Simulation summary

At the DFT (r2SCAN) level, Mg(HSeO3)2 (P21/c) shows a calculated least direct gap of 5.04 eV. According to DFT (r2SCAN), K3Cu2ZnF9 (P-3m1) has a nearest neighbours (Cu–F) of 2.00 Å, a nearest neighbours (Zn–F) of 2.02 Å and a nearest neighbours (K–F) of 2.84 Å. According to DFT (r2SCAN), SrZnSn(PO4)2 (P-1) has a mean Bader charge (Sr) of 1.72 e, a mean Bader charge (Zn) of 1.38 e, a mean Bader charge (Sn) of 1.48 e, a mean Bader charge (P) of 3.87 e and a mean Bader charge (O) of -1.54 e. According to DFT (r2SCAN), Fr2NaAsO4 (P21/m, No. 11) has a quadrupole coupling size (As) of 10.1 MHz and a highest NQR line (As) of 5.09 MHz. At the DFT (r2SCAN) level, Zr3RuZn2 (P-3m1, No. 164) shows a mean Bader charge (Zr) of 1.32 e, a mean Bader charge (Ru) of -2.00 e and a mean Bader charge (Zn) of -0.98 e. According to DFT (r2SCAN), Ti2CoZn2 (I4/mmm, No. 139) has a unscreened plasma energy of free electrons of 3.20 eV, a lowest plasmon of 14.86 eV, a sunlight absorbed by an opaque piece of 44 %, a daylight through a 10 nm film of 21 % and a mean interband ε2 from 800 to 2500 nm of 35. According to r2SCAN+U, YCrTiO6 (Cc) has a shear modulus of 68.6 GPa, a Young's modulus of 179 GPa, a Poisson ratio of 0.30, a density of 4.49 g/cm³, a hydrostatic bulk modulus of 149 GPa and a universal anisotropy index of 0.88. At the DFT (r2SCAN) level, potassium nitrite (KNO2) (Cm, No. 8) shows an elastic constant (C46) of 3.3 GPa. At the DFT (r2SCAN) level, Ni9Rh2Cu (P4/mmm, No. 123) shows a states at the Fermi level of 0.94 per eV per atom. According to DFT (r2SCAN), ScPd5Se (P4/mmm, No. 123) has a unscreened plasma energy of free electrons of 2.96 eV, a least unscreened plasma energy over polarisations of 2.82 eV, a plasmonic quality −ε1/ε2 at 633 nm of 0.06, a sunlight absorbed by an opaque piece of 44 %, a daylight through a 10 nm film of 23 % and a width of hyperbolic range of 0.00 eV. At the DFT (r2SCAN) level, TiTa3S6 (P6322, No. 182) shows a states at the Fermi level per eV per atom of its element (Ti 3d) of 0.55, a states at the Fermi level per eV per atom of its element (Ta 5d) of 0.047 and a states at the Fermi level per eV per atom of its element (S 3p) of 0.008. At the DFT (r2SCAN) level, CrFe2Rh9 (P4/mmm) shows a resistivity times mean free path along worst axis of 9.79 ×10⁻¹⁶ Ω m² and a spin polarisation of current of 12 %. At the r2SCAN+rVV10 level, Fe4Te3Se (P1, No. 1) shows an electron mass within layers of 3.2 m_e, an electron density of states mass of 5.3 m_e, an effective density of conduction states at 300 K of 3e+20 per cm³, a distance to the next conduction band of its spin of 0.03 eV, a hole mass of 5.9 m_e and a hole mass within layers of 4.1 m_e. At the DFT (r2SCAN) level, MgAg2Au3 (Cmmm, No. 65) shows a mean interband ε2 from 800 to 2500 nm of 25. According to r2SCAN+rVV10, AgSbSe2 (C2/c) has a band centre from the valence band top (filled shells, Se 4p) of -3.24 eV. At the DFT (r2SCAN) level, Cu2ZrSe2S (C2/m, No. 12) shows a r2SCAN gap without the coupling of 0.65 eV. At the DFT (r2SCAN) level, Ca2Ni4Ge3Si (P-4m2, No. 115) shows a calculated band gap of 0.00 eV. According to DFT (r2SCAN), La5PtAg4 (P4/mmm, No. 123) has a shear modulus of 15.8 GPa, a Young's modulus of 43.6 GPa, a Poisson ratio of 0.38, a density of 8.10 g/cm³, a hydrostatic bulk modulus of 59.6 GPa and a universal anisotropy index of 0.10. At the DFT (r2SCAN) level, TiMo (Cmmm, No. 65) shows a mean Bader basin volume (Ti) of 11.8 Å³ and a mean Bader basin volume (Mo) of 20.2 Å³. According to DFT (r2SCAN), AgSn5As4 (I4/mmm, No. 139) has a volume of 23.9 Å³ per atom. According to r2SCAN+rVV10 shifted to the HSE06 gap, Na3AcBi2Se6 (C2/m, No. 12) has a refractive index at 589 nm (perpendicular to the ab plane) of 3.03, a refractive index at 589 nm (along b) of 3.26 and a refractive index at 589 nm (along a) of 3.27. At the DFT (r2SCAN) level, Mg3Ga11 (Immm) shows a unscreened plasma energy of free electrons of 6.72 eV, a least unscreened plasma energy over polarisations of 5.69 eV, a lowest plasmon of 13.70 eV, a plasmonic quality −ε1/ε2 at 633 nm of 0.99, a sunlight absorbed by an opaque piece of 19 % and a daylight through a 10 nm film of 8 %. According to DFT (r2SCAN), Sc2MgRh4Ga (R-3m, No. 166) has a mean Bader charge (Sc) of 1.58 e, a mean Bader charge (Mg) of 1.57 e, a mean Bader charge (Rh) of -1.27 e and a mean Bader charge (Ga) of 0.34 e. At the DFT (r2SCAN) level, La3BeTiS7 (P63) shows a mean electron mass of 6.70 electron masses. At the DFT (r2SCAN) level, Ba8AgAu4 (C2/m) shows an energy of formation of -0.49 eV per atom. At the DFT (r2SCAN) level, Sc5RhGa4 (P4/mmm, No. 123) (remark: metallic, and in good metals electrons carry most of the heat) shows a bulk over shear modulus of 2.50, a longitudinal sound speed of 5.08 km/s, a transverse sound speed of 2.59 km/s, a mean sound speed of 2.91 km/s, a Debye temperature of 329 K and a minimum lattice thermal conductivity of 0.82 W/(m K). According to DFT (r2SCAN), Rh3Si (Pnma, No. 62) has a reflectance (450 nm) of 60 %, a reflectance (550 nm) of 60 %, a reflectance (633 nm) of 62 % and a reflectance (650 nm) of 62 %. According to DFT (r2SCAN), Hf5Si3 (P63/mcm, No. 193) has a plasma frequency of 2.93 eV, a rms Fermi velocity of 4.19 ×10⁵ m/s, a resistivity times mean free path of 24.6 ×10⁻¹⁶ Ω m², a lowest plasma frequency of 2.62 eV, a highest plasma frequency of 3.47 eV and a resistivity times mean free path along best axis of 18.1 ×10⁻¹⁶ Ω m². According to DFT (r2SCAN), PrAuAl (Pnma, No. 62) has a field gradient Vzz (Al) of 1.14 ×10²¹ V/m², a field gradient's asymmetry (Al) of 0.35, a quadrupole coupling size (Al) of 4.05 MHz and a highest NQR line (Al) of 1.19 MHz. According to DFT (r2SCAN), ScCoZn (Imma, No. 74) (remark: metallic, and in good metals electrons carry most of the heat) has a bulk over shear modulus of 2.04, a longitudinal sound speed of 5.42 km/s, a transverse sound speed of 2.95 km/s, a mean sound speed of 3.29 km/s, a Debye temperature of 397 K and a minimum lattice thermal conductivity of 1.0 W/(m K). At the r2SCAN+U level, Na2Mn2CrO6 (C2, No. 5) shows a mean Bader basin volume (Na) of 8.1 Å³, a mean Bader basin volume (Mn) of 7.4 Å³, a mean Bader basin volume (Cr) of 7.8 Å³ and a mean Bader basin volume (O) of 13.8 Å³. At the DFT (r2SCAN) level, Sc3FeRu2 (P4/mmm, No. 123) shows a mean Bader basin volume (Sc) of 10.5 Å³, a mean Bader basin volume (Fe) of 20.5 Å³ and a mean Bader basin volume (Ru) of 23.9 Å³.